First-principles data

* 4H-SiC, Si-site Ti adjacent to Si-site Mg, Si(k) and Si(k) sites, total magnetization 2 μ_B (q = 0) and 1 μ_B (q = -1): r2SCAN (remark: the spin is unsure; such energies were too low in their lab check) vertical emission energy if radiative (electron capture at charge 0) 1.99 eV, vertical photoionization energy (electron release from charge -1) 2.44 eV, vertical emission energy if radiative (hole capture at charge -1) 0.16 eV, vertical photoionization energy (hole release from charge 0) 0.62 eV
* amorphous 2:1:3 indium-gallium-zinc oxide, In atom (bonded to 5 O at 2.06 to 2.28 Å), defect-free, melt-quenched sample 4: LAK on r2SCAN geometries (remark: such values missed their lab check, which had only other elements; a learned potential made the glass) quadrupole coupling C_Q of ¹¹⁵In -136 MHz
* C dangling bond with three Si neighbors and an added H atom near the polar 4H-SiC/SiO2 interface in model 4, depth 0.9 Å in the 4H-SiC, SiO2 on C-face (000-1), interface 2: HSE06 (remark: one site in one model; a lower structure may be missing; this method missed its lab check) binding energy (positive if bound) relative to a free H atom (charge 0 before and after) 4.37 eV, binding energy (positive if bound) relative to a free H atom (Fermi level at the VBM of 4H-SiC) 4.37 eV, binding energy (positive if bound) relative to a free H atom (Fermi level at mid-gap of 4H-SiC) 4.37 eV, binding energy (positive if bound) relative to a free H atom (Fermi level at the CBM of 4H-SiC) 2.94 eV
* MFM capacitor at V = 0 (film: Pca21 ZrO2 (001), both electrodes: Mo (110)), 8 cation planes thick, bcc Mo strained to fit the film, abrupt single-domain model, polarization counted from cubic fluorite, with 1/2 O added for each outermost cation at its top interface: r2SCAN+rVV10 (remark: not checked against measurements; such voltages were far off in lab checks, mostly with the wrong sign) built-in voltage (top electron barrier minus bottom, at zero displacement field) -0.11 V
* dissociation of adsorbed SiH2Br2 into adsorbed SiH2Br and Br on Mo(111): harmonic transition-state theory on rev-vdW-DF2 (remark: this method missed its lab check on barriers; it probably has a faster way to split; the saddle is mainly another motion than the bond's breaking; further bonds break past the saddle) log10 of the forward rate constant in s⁻¹ (200 °C) 12.6, log10 of the forward rate constant in s⁻¹ (300 °C) 12.6, log10 of the forward rate constant in s⁻¹ (400 °C) 12.6, log10 of the backward rate constant in s⁻¹ (300 °C, per site at unit coverages) -13.0, log10 of the reaction probability per collision from the gas (300 °C) 0.0
* tetragonal polymorph of HfO2 (P42/nmc) with 12.5% of its cation sites taken by Sc and 6.25% by W, cell and ions relaxed to zero stress, single Hf26Sc4W2O64 SQS cell: HSE06 on r2SCAN+rVV10 geometries (remark: not checked against measurements; the tetragonal cell is distorted, and is tetragonal only on average) highest filled level relative to the polar Pca21 phase's (aligned at the anions) -0.11 eV, lowest empty level relative to the polar Pca21 phase's (aligned at the anions) 0.65 eV
* InGaZnO4 (amorphous), O atom (bonded to 1 In, 2 Ga and 1 Zn; 2.65 Å from the defect) at an O vacancy holding one H (charge -1; as H on metal; the missing O was bonded to 2 In and 1 Zn; nearest metals In at 1.8 Å, In at 1.9 Å, Zn at 2.2 Å, Ga at 2.8 Å and Ga at 3.0 Å): LAK on r2SCAN geometries (remark: such values missed their lab check; a learned potential made the glass; the structure isn't a minimum in HSE06; it may ionize in a larger cell; metals trap two of the electrons, and in HSE06 such forms are almost never as stable as charge +1) quadrupole coupling C_Q of ¹⁷O -1.85 MHz
* Co [No. 194], randomly placed interstitial B atoms, defect-to-lattice-site ratio 6.2:100, initial spin moments aligned parallel: PBEsol (remark: many defects may have changed form on relaxing; not fully relaxed) mean size of an atom's magnetic moment 1.41 μB, largest size of an atom's magnetic moment 1.68 μB
* the aqueous cleavage of the Si-H bond of SiH2(OH)-H by water, 3 further explicit waters, in pure water, associative path: PBE0-D3(BJ)/SMD//B3LYP-D4 (remark: this method missed its lab check) Gibbs energy barrier at 25 °C (largest rise from the reactants or any minimum reached first) 94.5 kJ/mol, log10 of the Eyring rate per bond in s⁻¹ (25 °C, in pure water) -3.8
* Ba,W co-doped antipolar orthorhombic Pbca ZrO2 with 3.12% Ba and 3.12% W on the cation sites, cell and ions relaxed to zero stress, single Zr30BaWO64 SQS cell: LDA (remark: not checked against measurements) energy relative to the polar Pca21 phase -18.9 meV per formula unit
* hexafluoroacetylacetone (enol) adsorbed on a free monolayer of h-BN, associative (non-dissociative) adsorption at 0.74 nm⁻²: r2SCAN+rVV10 net Bader charge on the adsorbate -0.04 e, vacuum level shift on adsorption 0.07 eV
* Ge(110) surface with all other surface sites capped by H, reaction GeH3SiH3(g) → GeH3* + SiH3* (dissociative adsorption) at two bonded surface atoms (bare Ge and bare Ge), periodic surface cell, 1.36 nm²: r2SCAN+rVV10 (remark: this method missed its lab check on barriers; a lower path may exist) activation barrier (from the adsorbed state) 0.58 eV, transition-state energy (relative to the separated reactants) 0.14 eV, overall barrier (largest rise from any state to a later one) 0.58 eV
* C2H4 adsorbed on fluorinated anatase TiO2(101), with 5.2 terminal F and 5.2 bridging F per nm², associative (non-dissociative) adsorption at 0.86 nm⁻²: r2SCAN+rVV10 deformation energy of the surface 0.01 eV, deformation energy of the adsorbate 0.00 eV, interaction energy of the deformed adsorbate and surface -0.24 eV, nonlocal dispersion term of the adsorption energy -0.14 eV, zero-point energy change on adsorption 0.03 eV, highest harmonic wavenumber of the adsorbate 3223 cm-1
* rupture of the Zr–N linkage of Zr(OH)3-NH2, a molecular model of the oxidised zirconium nitride surface, by the F⁻ anion in aqueous medium, 3 extra explicit H2O, [etchant] = 1 M, incoming ligand coordinates to the metal first: ωB97M-V/SMD//B3LYP-D4 (remark: this method missed its lab check; the change with temperature is unreliable; the metal has fewer neighbors than in many solids, so may react far more easily than its film; the metal may hold too few waters; ωB97M-V's barriers on metals are below measured ones) Gibbs energy barrier at 80 °C (largest rise from the reactants or any minimum reached first) 39.4 kJ/mol
* P-4m2 Si3Ge with 1.9×10²⁰ Bi atoms/cm³ occupying 0.521% of the Si positions, ordered-alloy crystal, periodically repeated neutral dopant, C2v site next to 2 Si and 2 Ge, fixed undoped r2SCAN cell, no spin–orbit coupling: TASK on r2SCAN geometries (remark: the same calculation in HSE06 missed its lab check; another form is close in energy, and other methods may prefer it) calculated change in the band gap on doping (between the host-like band edges) -0.017 eV
* (100)-oriented HfF4 surface, ligand transfer F* + AlCl(CH3)2 → Cl* + AlF(CH3)2, which hands Cl to a top Hf atom (originally bonded to 6 F; already with 1 Cl in place of as many F), 1.52 nm^2 surface supercell: transition-state theory on r2SCAN+rVV10 (remark: this method missed its lab check on barriers; a higher saddle may lie on the way; a lower path may exist; the products lie above the transition state; the saddle may be that of another motion) log10 of the rate constant of crossing the barrier in s⁻¹ (from the adsorbed state, 150 °C) 3.6, log10 of the rate constant of crossing the barrier in s⁻¹ (from the adsorbed state, 250 °C) 5.5, log10 of the rate constant of crossing the barrier in s⁻¹ (from the adsorbed state, 350 °C) 6.7
* w-AlN, N-site C adjacent to N-site C, charge +3, spin 1/2, about Cs symmetry, nucleus: Al with 4 N at 1.87 to 1.91 Å, 3.8 Å from the atom with the most spin, mean of 2 alike: r2SCAN on HSE06 geometries (remark: the isotropic part lacks core polarization) isotropic ²⁷Al hyperfine coupling a 5.22 MHz, axial ²⁷Al hyperfine coupling b (A∥ = a + 2b) 0.43 MHz
* clean (0001) surface of β-Si3N4, surface N atom (bonded to 2 Si, and to Si of the adsorbate; 0.1 Å below the adsorbate-free surface's top heavy atom) beside reacted SiMe2(NMe2)2 (split into C6H17N2Si (on N and Si) and H (on N)), areal coverage of 0.67 per square nanometer: r2SCAN ΔSCF on r2SCAN+rVV10 geometries (remark: its lab check passed, but had no case like this; the surface is metastable, as it has a lower form; other products may be lower) core-level N 1s binding energy (from the vacuum level of the adsorbate-free surface, calibrated to one measured line) 403.17 eV, core-level N 1s binding-energy shift (relative to the substrate's own line) 0.53 eV, initial-state part of the N 1s shift (relative to the substrate's own line) 0.72 eV, final-state (screening) part of the N 1s shift (relative to the substrate's own line) -0.19 eV
* missing N atom near the interface of a Si3N4 film on GaN(1-100), layer: amorphous Si3N4, distance from interface 2: 2.5 Å, bonded atoms: 3 Si: HSE06 (remark: one site in one model; a metastable level; not converged with the cell's size; this method missed its lab check) vertical level above valence band of GaN (charge +3 to +2) 2.95 eV, relaxation energy after the vertical transition (charge +3 to +2) 1.40 eV, mass-weighted displacement ΔQ between the charge states (+3/+2) 3.5 amu^½ Å
* La/P co-substituted Pca2₁ Hf0.5Zr0.5O2 (La on 3.12% of cation sites, P on 3.12% of cation sites), fully relaxed (zero stress), one Hf15Zr15LaPO64 SQS realization, single ferroelectric domain, Voigt axes 1 ∥ long lattice vector and 3 ∥ P counted from fluorite: HSE06 (remark: not checked against measurements) piezoelectric constant e33 -1.23 C/m², piezoelectric constant e31 -2.05 C/m², piezoelectric constant e32 -1.54 C/m², piezoelectric constant e15 -0.24 C/m², piezoelectric constant e24 0.56 C/m²
* ZrO2 (polar orthorhombic Pca2₁) doped with Ga on 6.25% of the cation sublattice and charge-balanced by vacancies on 1.56% of O sites, (001) thin film, -3% epitaxial strain, one Zr30Ga2O63 SQS supercell, lowest unconstrained path found for ferroelectric switching of 32 f.u.: r2SCAN+rVV10 (remark: not checked against measurements; the path passes a structure below both polar states) switching barrier 27.6 meV per formula unit
* clean W(110) surface after addition of 4.7 H/nm², recoil ejection of WH from the surface, whole-group outward normal kick of WH (shared ligands counted), surface bonds 10 W-W + 1 W-H + 2 H-W, W depth 1.11 Å below the highest atom, 0.85 nm² cell at 0 K: PBEsol on r2SCAN geometries (remark: the same calculation in r2SCAN missed its lab check on differences between elements' cohesive energies) frozen-atom removal energy (to take neutral WH far away with every atom frozen) 11.93 eV
* PtF6 adsorbed on Si-terminated PtSi(011) (axes b < a < c) with 2.5 H per nm² adsorbed beforehand, cell cross-section 1.58 nm^2: optB88-vdW//rev-vdW-DF2 (remark: the same calculation in rev-vdW-DF2 missed its lab check on clean surfaces; it may split as it lands) adsorption energy (negative if bound) -6.70 eV
* CH3CH2I* → CH3CHI* + H* on Ru(0001) precovered with 1.3 dmbd nm⁻², 1.59 nm² cell, dmbd: 2,3-dimethylbutadiene: optB88-vdW//rev-vdW-DF2 (remark: the same calculation in rev-vdW-DF2 missed its lab check on clean surfaces' barriers; any barrier to entering the layer is left out; only an estimate, as no saddle converged; further bonds break past the saddle; the top lies below the separated reactants or products) energy of the transition state relative to the gas-phase reactant -0.52 eV
* bare (110) face of GaAs, N atom (bonded to 2 H and N) of intact adsorbed N2H4, areal coverage of 0.74 per square nanometer: r2SCAN on r2SCAN+rVV10 geometries Bader charge of N (ground state) -0.76 e, Bader charge of N (with the core hole, counting its charge) -0.90 e, adsorbate's gain of Bader electrons with the core hole (which overstates the charge transfer) 0.26
* gaseous CoCl2(CO)3: r2SCAN-D4//ωB97X-D3(BJ) energy of the quartet relative to the doublet 79.7 kJ/mol
* F⁻-induced Si–Si bond scission in the silicon model cluster Si(SiH3)(OH)2–SiH3 in water, 1 extra explicit H2O, 1 M etchant, associative mechanism: LC-ωPBE-D3(BJ)/SMD//B3LYP-D4 (remark: this method missed its lab check; with so few waters the barrier may be far off) Gibbs energy barrier at 25 °C (largest rise from the reactants or any minimum reached first) 27.0 kJ/mol, log10 of the Eyring rate per bond in s⁻¹ (25 °C, 1 mol/L of etchant) 8.1
* α-Al2O3, Ag in an interstitial position, spin magnetic moments of 1 and 0 μB in charge states 0 and -1, respectively, metastable in charge state 0: DD-r2SCAN (remark: one charge is never the lowest (negative U)) transition level above valence band (0/-1) 7.43 eV, transition level below conduction band (0/-1) 2.72 eV
* gas-phase dissociation ScEt2(NH2) → ScEt(NH2) + C2H5: r2SCAN-D4//ωB97X-D3(BJ) (remark: not checked against measurements) bond dissociation energy at 0 K 2.72 eV
* Si(100)-(2×1), with one OH and one H on each dimer, and every OH on the same side of the row, O atom (in C3HCoNO4; bonded to C; accepting an H bond from O; one of 3 alike) of reacted Co(CO)3(NO) (turned into C3HCoNO4 (with H from the slab, on Si)), coverage 0.85 per nm²: HSE06 ΔSCF on r2SCAN+rVV10 geometries (remark: not checked against measurements; the surface is metastable, as it has a lower form; other products may be lower) core-level O 1s binding-energy shift (relative to O bonded to C in gaseous Co(CO)3(NO)) -2.64 eV
* aqueous [SiO(C6H5O)(OH)2]⁻, tetrahedral, singlet, ligand bound by 1 phenolic O; ligand, in any protonation state: phenolate: ωB97M-V/SMD//B3LYP-D4 with 12 explicit outer waters total intrinsic atomic orbital charge on the outer waters -0.23 e
* hexagonal La2O3 [No. 164], H in an interstitial position adjacent to La-site Sr, charge -1, spin 1/2, about Cs symmetry, nucleus: O with 3 La at 2.32 to 2.41 Å, 1 Sr at 2.44 Å and 1 H at 2.47 Å, 2.47 Å from the atom with the most spin, mean of 2 alike: HSE06 (remark: this charge is never the stable one) principal ¹⁷O hyperfine value (smallest in size) -2.65 MHz, principal ¹⁷O hyperfine value (middle in size) -2.77 MHz, principal ¹⁷O hyperfine value (largest in size) -34.1 MHz, core-polarization part of the isotropic ¹⁷O hyperfine coupling 8.97 MHz